| Formula | Space group | System | Functional | Remark | a_iso(²⁷Al) [MHz] | Axial part b of the aluminum-27 hyperfine interaction (A∥ = A_iso + 2b) [MHz] |
|---|---|---|---|---|---|---|
| α-Al2O3 | R-3c | Ca on Al's site next to N on O's site, charge +1, spin 1/2, about C1 symmetry, nucleus: Al with 6 O at 1.83 to 2.01 Å, 2.63 Å from the atom with the most spin | HSE06 hybrid DFT | this charge is never the stable one; the isotropic part lacks core polarization | 16.2 | 1.70 |
| wurtzite AlN | P63mc | Ca on Al's site next to interstitial H, charge +1, spin 1/2, about C1 symmetry, nucleus: Al with 4 N at 1.86 to 1.90 Å, 1.9 Å from the atom with the most spin | r2SCAN on HSE06 geometries | the isotropic part lacks core polarization | -26.7 | 0.61 |